First-principles data

r2SCAN50 predicts that Au2MgS4 (I41/a) has a calculated band gap of 3.50 eV.
PET-OMat-S+D3(BJ) (machine-learned potential) gives Cd2ZnSeTe2 (I-4m2) (remark: without LO-TO splitting) a highest zone-center phonon frequency of 188 cm⁻¹.
HSE06 hybrid DFT predicts that TaLaAsO (P4/nmm) (in the LaTaPO lattice) has a calculated band gap of 0.00 eV.
DFT (PBEsol) predicts that Sr2CN2O (R-3m) has a mean electron effective mass of 0.76 electron masses.
SevenNet-0+D3(BJ) (machine-learned potential) predicts that NiSrTeO6 (P312) (remark: without LO-TO splitting) has a highest zone-center phonon frequency of 632 cm⁻¹.
r2SCAN+D4 predicts that Ga2CaO4 (P21) has a mean electronic relative permittivity of 3.215 and a long-wavelength refractive index (mean over directions) of 1.793. Experiment gives Ga2CaO4 (phase not stated) a refractive index of 1.751 (at 589 nm, least principal value).
vdW-DF-cx predicts that CaMgIn (P4/nmm) has a calculated band gap of 0.00 eV.
DFT (PBEsol) gives PdCoNbSi2 (I-4m2) a lowest optical phonon at the zone centre (negative if imaginary) of 117.8 cm⁻¹.
r2SCAN meta-GGA predicts that M'-type TaLuO4 has a bulk modulus of 149 GPa.
DFT-LDA gives GaIrV (I4mm) a calculated band gap of 0.00 eV.
rVV10 predicts that TiSeTe (P-3m1) has a volume of 25.6 Å³ per atom.
MACE-MPA-0 (machine-learned potential) gives Sr2Ca2SiGeO8 (C2) a volume of 15.0 Å³ per atom.